When an isolated neutral Os–Tl atom pair (best candidate found for the electronic ground state) is calculated with scalar-relativistic r²SCAN, the highest occupied orbital energy (0.45 Å apart) is -3.26 eV, the highest occupied orbital energy (0.5 Å apart) is -3.60 eV, the highest occupied orbital energy (0.6 Å apart) is -5.42 eV, the highest occupied orbital energy (0.7 Å apart) is -6.09 eV, the highest occupied orbital energy (0.8 Å apart) is -6.07 eV and the highest occupied orbital energy (0.9 Å apart) is -6.17 eV.